First-principles data

VCo3N (Pm-3m)
functional: LAK
total magnetic moment per atom: 1.2 μB/atom

Ti3ReS8 (P-6m2), on the lattice of Mo3ReS8
functional: optB86b-vdW
total magnetic moment per atom: 0.0 μB/atom

VSe (Fm-3m)
functional: DFT-PBEsol
remark: not the ground state
total magnetic moment per atom: 1.4 μB/atom

Co2Ir (I4/mmm), at 10 GPa
functional: DFT-PBE
total magnetic moment per atom: 0.0 μB/atom

TiVO3 (R3c)
functional: LAK
total magnetic moment per atom: 0.0 μB/atom

BaSrFeBiO6 (F-43m)
functional: LAK
remark: not the ground state
total magnetic moment per atom: 0.3 μB/atom

VNbO4 (Cmmm), -1% biaxial strain in the (100) plane
functional: DFT-PBE
total magnetic moment per atom: 0.3 μB/atom

ZrTi2TaVN5 (Imm2), -3% uniaxial strain along [001]
functional: DFT (r2SCAN)
total magnetic moment per atom: 0.2 μB/atom

VOBr, 2D sheet
functional: LDA+U
total magnetic moment per atom: 0.7 μB/atom

Fe5Mo3 (Im-3m)
functional: PW91
total magnetic moment per atom: 1.2 μB/atom

MnV2O6 (C2/m), at 16 GPa
functional: DFT-PBE
total magnetic moment per atom: 0.5 μB/atom

TiF3, 2D sheet, -2% biaxial strain in its plane
functional: DFT (r2SCAN)
total magnetic moment per atom: 0.2 μB/atom

Pb2FeTaO6 (P4/mmm), +2.4% biaxial strain in the (001) plane, other dimensions held
functional: DFT-PBEsol
remark: not the ground state
total magnetic moment per atom: 0.4 μB/atom

Co3Ge2 (P-6m2), -0.75% uniaxial strain along [0001]
functional: optB88-vdW
total magnetic moment per atom: 0.4 μB/atom

FeGeSi (Ima2), spins alternating (001) planes
functional: DFT (LDA)
total magnetic moment per atom: 0.0 μB/atom

Mn2PCl (Cm)
functional: DFT-PBE
total magnetic moment per atom: 0.0 μB/atom

Mn2Cr3FeO8 (R-3m)
functional: DFT (r2SCAN)
total magnetic moment per atom: 0.3 μB/atom
measured: MnFe0.5Cr1.5O4 (alloy, Fd-3m): saturation moment per atom = 0.11 μB

rocksalt TbAs, -0.5% uniaxial strain along [110]
functional: DFT-PBEsol
total magnetic moment per atom: 3.0 μB/atom

Fe2GaP (P21)
functional: DFT-PBEsol
total magnetic moment per atom: 0.5 μB/atom

Fe8Co7Pd (P4/mmm)
functional: DFT-PBE
total magnetic moment per atom: 2.2 μB/atom

CaFeIn4 (Cmcm)
functional: DFT-PBE
total magnetic moment per atom: 0.0 μB/atom

K3Co2O4 (Cmcm)
functional: DFT (r2SCAN)
total magnetic moment per atom: 0.3 μB/atom

Fe3B2O6 (Pnnm)
functional: DFT (r2SCAN)
total magnetic moment per atom: 0.0 μB/atom

Fe2PO5 (Imma)
functional: PBEsol+U
total magnetic moment per atom: 0.0 μB/atom

MgFe2O4 (I41/amd), -2.4% uniaxial strain along [100]
functional: SCAN
total magnetic moment per atom: 0.0 μB/atom
measured: unstrained MgFe2O4 (spinel, Fd-3m): saturation moment per atom = 0.157 μB (extrapolated to 0 K)

Cs2Cr4O7 (Cm)
functional: PBE+U
total magnetic moment per atom: 0.9 μB/atom

Pt2Ni3 (I4/mmm)
functional: DFT (r2SCAN)
total magnetic moment per atom: 0.6 μB/atom

Sr2RuSnO6 (C2/m)
functional: RPBE
total magnetic moment per atom: 0.2 μB/atom

VWO5 (I4mm), on the lattice of HfWO5
functional: WC
total magnetic moment per atom: 0.1 μB/atom

Pt4GeV (P-6m2), +2.4% biaxial strain in the (0001) plane, other dimensions held
functional: DFT (LDA)
total magnetic moment per atom: 0.2 μB/atom

Fe5NiO8 (F-43m)
functional: WC
total magnetic moment per atom: 0.8 μB/atom

Mn3Ga (Pm-3n), +0.5% uniaxial strain along [111]
functional: DFT-PBEsol
total magnetic moment per atom: 0.2 μB/atom
measured: unstrained Mn3Ga (D022, I4/mmm): saturation moment per atom = 0.26 μB